Calculated properties

## dissociation of gaseous Sc(OH)3⁻ into Sc(OH)2 and OH⁻
ωB97M-V//ωB97X-D3(BJ) results
remark: not checked against measurements
energy of dissociation at 0 K: 3.85 eV

## gas-phase dissociation Mo(CO)5(PMe3)⁻ → Mo(CO)5⁻ + PMe3
ωB97M-V//ωB97X-D3(BJ) results
remark: not checked against measurements; more diffuse functions might bind the anion more; the ion is at best metastable; a dipole-bound anion wouldn't show in this basis
energy of dissociation at 0 K: 0.06 eV

## gas-phase dissociation InCl2(SMe)⁺ → InCl(SMe) + Cl⁺
ωB97M-V//ωB97X-D3(BJ) results
remark: not checked against measurements
energy of dissociation at 0 K: 7.60 eV

## dissociation of WCl5(OH2)⁺ into WCl5⁺ and H2O in the gas phase
ωB97M-V//ωB97X-D3(BJ) results
remark: not checked against measurements; far from the other functionals; a structure keeps a stray imaginary mode
energy of dissociation at 0 K: 1.04 eV